According to r2SCAN meta-GGA, AlCr2TiC2 [No. 194] has a maximum local moment m_max of 1.56 μB, a μ_0M_s of 0.00 T, a modulus of the electron spin polarization P(EF) of 0.00 % and an energy of the lowest non-ferromagnetic order relative to the ferromagnetic state of -38 meV per magnetic atom.

At the r²SCAN+rVV10 level, MgNd2Sb4 [No. 115] shows a volume per atom of 29.4 Å³/atom.